Calculated properties

We ran r²SCAN on an In atom (with a share of the trapped electrons; neighbours O at 2.13, 2.14, 2.16, 2.31 and 2.61 Å; nearest metal In at 2.96 Å; 3.09 Å from the defect) at interstitial H (charge -1; as a hydroxyl; nearest metals In at 2.4 Å, In at 2.5 Å, Ga at 2.8 Å, In at 2.9 Å and In at 3.0 Å) in amorphous In-Ga-O with In:Ga = 1:1 (remark: a learned potential made the glass; it may ionize in a larger cell; metals trap two of the electrons, and in HSE06 such forms are almost never as stable as charge +1; includes a lasting rearrangement of the glass) and found that its defect-induced increase in the s-electron population of the atom's sphere is 0.07.